Calculated properties

[r²SCAN] reconstructed bare monoclinic HfO₂(001) with 0.9 nm⁻² of O sites then each taken by 2 F, recoil ejection of HfF from the surface, whole-group outward normal kick of HfF (shared ligands counted), surface bonds 5 Hf-O + 1 F-Hf, Hf depth 1.20 Å below the highest atom, 1.06 nm² cell at 0 K: average QTAIM charge of the O atoms directly bonded to it before the impulse = -1.28 e
[r²SCAN] reconstructed OH-terminated amorphous SiO₂ surface with 0.7 HF/nm² added, recoil ejection of SiF(OH) from the surface, recoil group: whole SiF(OH), direction: outward normal, Si-O bonds to surface: 2, depth of group's Si below highest atom: 2.58 Å, cell: 1.45 nm², temperature: 0 K (remark: a learned potential made the glass): average QTAIM charge of the O atoms directly bonded to it before the impulse = -1.62 e